DFT results

transition state of the gas-phase ligand metathesis of Pt(CH3)2(CO)2 with AlH3 yielding PtH(CH3)(CO)2 and AlH2(CH3), singlet path / ωB97X-D3(BJ) / Pt-C distance (breaking bond): 2.14 Å / Pt-C Mayer bond order (breaking bond): 0.74 / Al-H distance (breaking bond): 1.64 Å / Al-H Mayer bond order (breaking bond): 0.81 / Pt-H distance (forming bond): 2.20 Å / Pt-H Mayer bond order (forming bond): 0.09
NiSi (Pnma), Pt-C pair (Pt on Ni's site and C off-centre on a vacant Ni site), MnP type structure, 96-site supercell / DFT (r2SCAN) / Pt-C distance (in the most stable configuration found): 3.28 Å
reactant complex of the gas-phase protolysis Pt(CH3)2CpCl + HCl → Pt(CH3)CpCl2 + CH4, singlet / ωB97X-D3(BJ) / Pt-C distance (bond that the reaction breaks): 2.05 Å / Pt-C Mayer bond order (bond that the reaction breaks): 0.94 / H-Cl distance (bond that the reaction breaks): 1.31 Å / H-Cl Mayer bond order (bond that the reaction breaks): 0.89 / Pt-Cl distance (bond that the reaction forms): 3.96 Å / Pt-Cl Mayer bond order (bond that the reaction forms): 0.05
product complex of the gas-phase ligand exchange Pt(CH3)2(cod) + AlH(CH3)2 → PtH(CH3)(cod) + Al(CH3)3, singlet; cod: 1,5-cyclooctadiene / ωB97X-D3(BJ) / Pt-C distance (bond that the reaction breaks): 3.27 Å / Pt-C Mayer bond order (bond that the reaction breaks): 0.06 / Al-H distance (bond that the reaction breaks): 1.98 Å / Al-H Mayer bond order (bond that the reaction breaks): 0.27 / Pt-H distance (bond that the reaction forms): 1.61 Å / Pt-H Mayer bond order (bond that the reaction forms): 0.67